First-principles data

We ran r2SCAN on a neutral C vacancy (next to 3 Si and 1 Sn) in SnSi5C2Ge4 in P1 (24-atom cell, from the pure elements) and found that its formation enthalpy is -1.8 eV.

When a neutral missing Zn atom (v(Zn)) in ordered Mg0.75Zn0.25O in Imm2 (32-atom cell, from the pure elements) is calculated with HSE06 (remark: doubtful: it includes the strain energy of another functional's geometry), the formation enthalpy is 6.8 eV.

When a neutral missing Rh atom (v(Rh)) (14-fold site) in Rh3CoGa4 in P4/mmm (32-atom cell, from the pure elements) is calculated with MACE-MPA-0 (machine-learned potential), the formation enthalpy is 1.2 eV.

We ran r2SCAN on a neutral missing Pb atom (v(Pb)) (site 1 of 3) in Pb3Sn3S4Se2 in P3m1 (36-atom cell, from the pure elements) and found that its formation enthalpy is 1.3 eV.

When neutral antisite Si on the Ti sublattice (Si(Ti)) (site 3 of 3) in ordered Hf0.5Ti1.5SiC3 in P3m1 (48-atom cell, from the pure elements) is calculated with PBEsol, the formation enthalpy is 0.4 eV.

We ran PBEsol on neutral antisite Ti on the Mo sublattice (Ti(Mo)) in Ti3MoSi4 in Pm (32-atom cell, from the pure elements) and found that its formation enthalpy is -1.1 eV.

When neutral antisite In on the Hf sublattice (In(Hf)) in MgIn2HfO6 in R3 (40-atom cell, from the pure elements) is calculated with PET-OMat-S (machine-learned potential), the formation enthalpy is 6.9 eV.

We ran PET-MAD-S 1.6 (machine-learned potential) on a neutral N interstitial in SrAg3Al2 in Cmcm (24-atom cell, from the pure elements) and found that its formation enthalpy is -0.5 eV.

When a neutral missing Mo atom (v(Mo)) (site 1 of 3) in TiMo3C2N2 in P3m1 (32-atom cell, from the pure elements) is calculated with PBEsol, the formation enthalpy is 5.8 eV.

When a neutral missing Te atom (Va(Te)) (site 4 of 8) in WMo2VTe8 in P3m1 (36-atom cell, from the pure elements) is calculated with rVV10, the formation enthalpy is 1.9 eV.

When a neutral Ta vacancy (next to 6 Mo and 8 Ta) in Ta3Mo2 in R-3m (35-atom cell, Ta-rich) is calculated with LDA (remark: doubtful: it includes the strain energy of another functional's geometry), the formation enthalpy is 5.4 eV.

We ran PBEsol on a neutral missing H atom (v(H)) (site 1 of 2) in Rb2H2SeO2Cl4 in Cmc21 (44-atom cell, from the pure elements) and found that its formation enthalpy is 3.1 eV.